DFT results

Nb2FePtSn2 [I-42d], +3% biaxial strain in the (100) plane by AK13 → calculated band gap Eg 0.6 eV
Li₂CdGeSe₂Te₂ [C2] by r²SCAN → static dielectric constant ε0 9
Sc2Zr2BiSb [I4mm] by GGA-PBEsol → V/N 23 Å^3/atom
HgAlSBr [P3m1] by r²SCAN → mean high-frequency relative permittivity 4.759, n∞ (orientational average) 2.182
FrBe₂BO₃F₂ [R32], +1% biaxial strain in the (0001) plane by BEEF-vdW → strain energy per atom 1.658 meV/atom, mean in-plane normal stress in the tension-positive convention 1.965 GPa
Y₄SbS₃ [I4/mmm] by BEEF-vdW → calculated band gap Eg 0.0 eV
cubic CdO₂ [Pa-3], -3.6% biaxial strain in the (110) plane, other dimensions held by r²SCANh+SOC → calculated smallest valence-to-conduction band gap at the same k-point 3.128 eV, strain energy per atom 31.68 meV/atom, mean in-plane normal stress in the tension-positive convention -12.31 GPa
TaMo3Se7Te [P3m1] by r²SCAN+D3(BJ) → V/N 21 Å^3/atom